DFT results

[r²SCAN] amorphous InGaZnO4 with a low mass density of 5.53 g cm⁻³, O atom (bonded to 1 In, 1 Ga and 1 Zn; 3.56 Å from the defect) at interstitial H (charge +1; as a hydroxyl; nearest metals Zn at 2.5 Å, Ga at 2.5 Å, Zn at 2.5 Å, Ga at 2.7 Å and Zn at 3.0 Å) (remark: not checked against measurements; a learned potential made the glass; without the cell's charged background, about 0.2 eV higher per unit of positive charge; with the core hole its sign may differ): initial-state O 1s core-level shift (CLS) from the mean O binding energy in the defect-free film = -0.09 eV, initial-state chemical shift of the O 1s XPS binding energy from the same atom's defect-free value = 0.06 eV